Within DFT (r2SCAN), Te-site Cl (Cl_Te) in rock-salt SnTe (Fm-3m) (1 of 16 replaced) is found to have a substitution energy of 0.03 eV.